Computed values

At the vdW-DF-C09 level, the neutral Te self-interstitial (Te_i) in TaMoSe2Te2 (P-6m2) (24-atom supercell) (remark: doubtful: the cells may differ in a second way, such as a distortion that only some of them made, so their differences needn't come from the stated change) shows an electronic DOS in a window of about ±0.4 eV centered on the Fermi energy of 0.384 states/eV per atom. According to PBE, P substituting for Se (P_Se) in HfReS2Se2 (P-6m2) (+2.4% biaxial strain in the (0001) plane (indexed on the ordered cell), 1 in 8) has an electronic DOS in a window of about ±0.4 eV centered on the Fermi energy of 0.430 states/eV per atom. At the LDA level, W substituting for Mo (W_Mo) in MoNbTe4 (P-6m2) (1 of 4 replaced) shows an electronic DOS in a window of about ±0.4 eV centered on the Fermi energy of 0.458 states/eV per atom. According to revPBE, F substituting for O (F_O) in nickelous oxide (Fm-3m) (1 of 16 replaced) (remark: doubtful: the cells may be in different spin or electronic states, so their differences needn't come from the stated change) has an electronic DOS in a window of about ±0.4 eV centered on the Fermi energy of 0.525 states/eV per atom, a spin polarisation in the vicinity of the Fermi level of -17.14 %, a total spin moment ms of the cell of 28.16 μB and a largest on-site spin moment of 1.467 μB. At the LDA level, MoAlGe (P3_212) shows an electronic DOS in a window of about ±0.4 eV centered on the Fermi energy of 0.482 states/eV per atom. According to PBEsol, orthorhombic platinum monosilicide (Pnma) has an electronic DOS in a window of about ±0.4 eV centered on the Fermi energy of 0.254 states/eV per atom. According to PBEsol, Hf5Zr2N7 (R-3m) has an electronic DOS in a window of about ±0.4 eV centered on the Fermi energy of 0.297 states/eV per atom. Experiment gives VPt3 (phase not stated) an ordered moment of 1 μB (for V, 1.7 K, atomically ordered). At the PBEsol level, L12 VPt3 shows an electronic DOS in a window of about ±0.4 eV centered on the Fermi energy of 1.024 states/eV per atom, a spin polarisation in the vicinity of the Fermi level of 65.82 % and a largest on-site spin moment of 1.363 μB. According to PBE, Zr substituting for Nb (Zr_Nb) (site 2 of 2) in NbMoN2 (P3m1) (1 of 8 replaced) has an electronic DOS in a window of about ±0.4 eV centered on the Fermi energy of 0.322 states/eV per atom. At the LDA level, P substituting for Se in a sheet of HfSe2 (12.5% P) shows an electronic DOS in a window of about ±0.4 eV centered on the Fermi energy of 0.267 states/eV per atom. According to r2SCAN+SOC, a neutral Cu-on-Ir antisite in IrCuAl2 (Cmme) (32-atom cell) has an electronic DOS in a window of about ±0.4 eV centered on the Fermi energy of 0.185 states/eV per atom. According to r²SCAN, Pb substituting for Al (Pb_Al) in Hf2CuAl3 (R-3m) (1 of 12 replaced) has an electronic DOS in a window of about ±0.4 eV centered on the Fermi energy of 0.576 states/eV per atom.